Computed values

Al₄AuNiSr₂ (Amm2, #38), -3% biaxial strain parallel to (001) | MACE-MPA-0 (machine-learned potential) | energy relative to the unstrained cell 20.27 meV/atom | mean in-plane stress, positive in tension -5.020 GPa
Ga₂Se₄Zn (Fd3̄m, #227), -3% uniaxial strain parallel to [110] | N12 | volume 21.2 Å³ per atom